Computed values

With CCSD(T)//ωB97X-D3(BJ), we obtain for the gas-phase dissociative ionization e⁻ + Nb(NtBu)H3 → Nb(NtBu)H2⁺ (rearranged) + H + 2 e⁻ (remark: not checked against measurements; some of this molecule's thresholds have a large triples correction; a ground state's spin is unsure) a thermochemical threshold energy at 0 K of 10.28 eV.
Calculations on the reaction 5 Ta((CH3)3CN)(N(CH3)2)3(g) + 29/2 Si2Cl6(g) → Ta5Si3(s) + 5 CH3C(CH2)CH3(g) + 10 CH3NCH2(g) + 26 SiCl2(g) + 10 HCN(g) + 35 HCl(g) with r2SCAN+rVV10//rev-vdW-DF2 (remark: this method missed its lab check, putting depositions too far uphill) yield an electronic reaction energy of 112.46 eV, a reaction free energy with each gas at 1 bar (200 °C) of 55.85 eV, a reaction free energy with each gas at 1 bar (300 °C) of 45.56 eV and a reaction free energy with each gas at 1 bar (400 °C) of 35.30 eV.
With PBEsol + Boltzmann transport with a constant mean free path, we obtain for LaNi9Si2 (space group I41/amd) (r2SCAN structure) (remark: not checked against measurements) a transverse orbital magnetoresistance Δρ/ρ (averaged over three axes, with field times mean free path at 100 T nm) of 3.2 %, a transverse orbital magnetoresistance Δρ/ρ (averaged over three axes, with field times mean free path at 1000 T nm) of 63 %, a longitudinal orbital magnetoresistance Δρ/ρ (averaged over three axes, with field times mean free path at 100 T nm) of 1.2 % and a longitudinal orbital magnetoresistance Δρ/ρ (averaged over three axes, with field times mean free path at 1000 T nm) of 17 %.
Calculations on the gas-phase dissociative ionization e⁻ + ZnEt(NHMe) → Zn(NHMe) + C2H5⁺ + 2 e⁻ with PBE0-D3(BJ)//ωB97X-D3(BJ) (remark: not checked against measurements) yield a thermochemical threshold energy at 0 K of 11.00 eV.